1. monoclinic rubidium potassium tantalum oxide RbKTa2O6 (Cm, no. 8): PBE0 calculated minimum direct energy gap 4.83 eV, density 7.47 g/cc
2. orthorhombic scandium gallium sulfide ScGaS3 (Pmn2_1, no. 31): HSE06 calculated minimum direct energy gap 2.71 eV
3. tetragonal cesium lithium zinc selenide CsLiZnSe2 (I-4m2, no. 119): HSE06 calculated minimum direct energy gap 3.07 eV
4. orthorhombic La2NICl2 (Ima2, no. 46): HSE06 calculated minimum direct energy gap 4.18 eV
5. monoclinic zinc hexathiohypodiphosphate (C2/m, no. 12): HSE06 calculated minimum direct energy gap 3.57 eV
6. MgSbO(BO3) (Pnma): HSE06 calculated minimum direct energy gap 4.70 eV, calculated band gap in the presence of spin-orbit coupling 4.64 eV, density 3.97 g/cc, decomposition energy (negative if stable) 69 meV atom⁻¹
7. orthorhombic K-Ag-Bi compound K2AgBi (Cmcm, no. 63): HSE06 calculated minimum direct energy gap 1.48 eV, density 4.48 g/cc, decomposition energy (negative if stable) -27 meV atom⁻¹
8. trigonal aluminum tungsten oxide Al2WO6 (P-31m, no. 162): HSE06 calculated minimum direct energy gap 4.29 eV
9. tetragonal NaAlSi2O6 (P4_32_12, no. 96): r2SCAN calculated minimum direct energy gap 5.41 eV
10. Na4Ag2Se3 (Imm2): HSE06 calculated minimum direct energy gap 2.67 eV, density 3.75 g/cc
11. WOCl4 (P4): HSE06 calculated minimum direct energy gap 2.96 eV
12. tetragonal AcHO (P4_2/mmc, no. 131): HSE06 calculated minimum direct energy gap 4.01 eV